First-principles data

Compound & Symmetry & System & Functional & Remark & Fermi contact hyperfine parameter a of ¹¹⁵In [MHz] & ¹¹⁵In anisotropic HF coupling A_aniso (A∥ = A_iso + 2A_aniso) [MHz] \\
\hline
bixbyite indium oxide & Ia-3 & defect pair of Ga substituting for In and C substituting for O, charge +3, spin 1/2, on the In site with 6 O at a mean 2.19 Å, about C1 symmetry, nucleus: In with 5 O at 2.09 to 2.20 Å, with the most spin & DD-PBE0 on HSE06 geometries & probably depends on the cell's size; the isotropic part lacks core polarization & 797 & 12.7 \\